Simulation summary

Y3ZnGa2, thin film exposing the (110) face, approximately 10 Å thick; SG4; density of electronic states g(E) within roughly 0.2 eV on either side of the Fermi level 0.719 states/eV per atom
MnAl, thin film exposing the (100) face, roughly 8 angstroms thick, using the ordered phase's crystallographic axes, outermost aluminum atoms replaced by indium; optB86b-vdW+SOC; density of electronic states g(E) within roughly 0.2 eV on either side of the Fermi level 0.757 states/eV per atom; highest spin magnetic moment among all atomic sites 2.378 μ_B; maximum absolute local orbital moment 0.021 μ_B
Co2PtNiAl2 (P4mm); PBEsol; density of electronic states g(E) within roughly 0.2 eV on either side of the Fermi level 0.830 states/eV per atom; spin polarization ratio near the Fermi energy -40.76 %; Hill-averaged shear modulus GH 94.45 GPa; E_VRH 245.6 GPa; single-crystal elastic constant C11 296.7 GPa; single-crystal elastic constant C12 139.8 GPa
ZrVSnSe6 (Cm); LDA; density of electronic states g(E) within roughly 0.2 eV on either side of the Fermi level 0.556 states/eV per atom; spin polarization ratio near the Fermi energy 47.44 %; highest spin magnetic moment among all atomic sites 0.957 μ_B
AuIn3, thin film exposing the (100) face, thickness ~10 Å, Cu replacing the outermost In atoms; HISS+SOC (remark: doubtful: the cells may differ in a second way, such as a distortion that only some of them made, so their differences needn't come from the stated change); density of electronic states g(E) within roughly 0.2 eV on either side of the Fermi level 0.391 states/eV per atom
TiNb (I4/mmm); PBEsol; density of electronic states g(E) within roughly 0.2 eV on either side of the Fermi level 1.778 states/eV per atom
Co2PtTe6(11-20) (P-31m), film 13.4 angstroms in thickness; HSE06; density of electronic states g(E) within roughly 0.2 eV on either side of the Fermi level 0.526 states/eV per atom
SrCuGe(100) (I41md), film 8.6 angstroms in thickness; r2SCAN; density of electronic states g(E) within roughly 0.2 eV on either side of the Fermi level 0.535 states/eV per atom
CrIr3(0001) (P63/mmc), film 4.3 angstroms in thickness; r2SCAN; density of electronic states g(E) within roughly 0.2 eV on either side of the Fermi level 1.149 states/eV per atom; spin polarization ratio near the Fermi energy 27.43 %; highest spin magnetic moment among all atomic sites 3.119 μ_B
SrAuP (I-4m2); HSE06; density of electronic states g(E) within roughly 0.2 eV on either side of the Fermi level 0.088 states/eV per atom
SrMg2SnSi (I4mm), (100) surface, 6.9 Å film; PBEsol; density of electronic states g(E) within roughly 0.2 eV on either side of the Fermi level 0.579 states/eV per atom
SrNi2P2(100) (I4/mmm), film 11.7 angstroms in thickness; HISS; density of electronic states g(E) within roughly 0.2 eV on either side of the Fermi level 0.395 states/eV per atom
YZnSn2, thin film exposing the (100) face, thickness ~9 Å, Ge replacing the outermost Sn atoms; HSE06; density of electronic states g(E) within roughly 0.2 eV on either side of the Fermi level 0.342 states/eV per atom
Zr4N3(100) (I4/mmm), film 11.4 angstroms in thickness; PBEsol; density of electronic states g(E) within roughly 0.2 eV on either side of the Fermi level 0.525 states/eV per atom
SrMg2PtSi(100) (I4mm), film 11.0 angstroms in thickness; r2SCAN+D3(BJ); density of electronic states g(E) within roughly 0.2 eV on either side of the Fermi level 0.524 states/eV per atom
SrPdP (P63/mmc), (11-20) surface, 6.1 Å film; PBEsol; density of electronic states g(E) within roughly 0.2 eV on either side of the Fermi level 0.990 states/eV per atom
ScHfAg4 (P4/mmm); PBEsol; density of electronic states g(E) within roughly 0.2 eV on either side of the Fermi level 0.467 states/eV per atom
TaNbW4(11-20) (P-3m1), film 6.8 angstroms in thickness; optPBE-vdW; density of electronic states g(E) within roughly 0.2 eV on either side of the Fermi level 0.939 states/eV per atom
NbNiGe (Pnma), (010) surface, 7.5 Å film; r2SCAN; density of electronic states g(E) within roughly 0.2 eV on either side of the Fermi level 0.844 states/eV per atom
Fe2Al(110) (I41/amd), film 7.6 angstroms in thickness; HISS; density of electronic states g(E) within roughly 0.2 eV on either side of the Fermi level 0.278 states/eV per atom; spin polarization ratio near the Fermi energy -10.68 %; highest spin magnetic moment among all atomic sites 3.180 μ_B
SrLaAu3 (Cmcm), (001) surface, 4.6 Å film; WC; density of electronic states g(E) within roughly 0.2 eV on either side of the Fermi level 0.709 states/eV per atom
HfTaSi (I4/mmm); r2SCAN; density of electronic states g(E) within roughly 0.2 eV on either side of the Fermi level 0.389 states/eV per atom
VRh5, thin film exposing the (010) face, thickness ~11 Å, Ru replacing the outermost Rh atoms; optB88-vdW; density of electronic states g(E) within roughly 0.2 eV on either side of the Fermi level 1.095 states/eV per atom
Y4Au5In (P4/mmm); HSE06; density of electronic states g(E) within roughly 0.2 eV on either side of the Fermi level 0.484 states/eV per atom
TaAu2Cu(110) (P4mm), film 8.1 angstroms in thickness; r2SCAN; density of electronic states g(E) within roughly 0.2 eV on either side of the Fermi level 0.664 states/eV per atom
WRh2 (I41/amd), (101) surface, 7.6 Å film; LDA; density of electronic states g(E) within roughly 0.2 eV on either side of the Fermi level 0.928 states/eV per atom
Sc2N, thin film exposing the (001) face, thickness ~7 Å, Ga replacing the outermost Sc atoms; vdW-DF3-opt1; density of electronic states g(E) within roughly 0.2 eV on either side of the Fermi level 0.365 states/eV per atom
PdAu2Sn2 (C2/c); HSE06 (remark: doubtful); density of electronic states g(E) within roughly 0.2 eV on either side of the Fermi level 0.300 states/eV per atom
Mg2Ga2Al3(100) (C2/m), film 4.7 angstroms in thickness; r2SCAN; density of electronic states g(E) within roughly 0.2 eV on either side of the Fermi level 0.377 states/eV per atom
MgNi2Cu3(0001) (R-3m), film 6.3 angstroms in thickness; LDA (remark: doubtful); density of electronic states g(E) within roughly 0.2 eV on either side of the Fermi level 0.603 states/eV per atom
Sc2Cr2CSi2(100) (C2/m), film 4.2 angstroms in thickness; HSE06; density of electronic states g(E) within roughly 0.2 eV on either side of the Fermi level 0.238 states/eV per atom; spin polarization ratio near the Fermi energy 44.72 %; highest spin magnetic moment among all atomic sites 2.968 μ_B
Ag4Cu(101) (P4/mmm), film 8.4 angstroms in thickness; HSE06; density of electronic states g(E) within roughly 0.2 eV on either side of the Fermi level 0.271 states/eV per atom